We ran r²SCAN on interstitial Li in Fe5AlSi4 [P4/mmm] and found that its insertion voltage for a single Li atom is -5.56 V, its change in cell volume induced by one extra lithium atom is 14.6 Å³ and its total magnetic moment of the cell with one extra Li atom relative to the pristine cell is 0.00 Bohr magnetons.
We ran r²SCAN on Li_i in monoclinic Ni7Si3 [C2/m] and found that its insertion voltage for a single Li atom is -2.06 V, its change in cell volume induced by one extra lithium atom is 13.9 Å³ and its total magnetic moment of the cell with one extra Li atom relative to the pristine cell is 0.00 Bohr magnetons.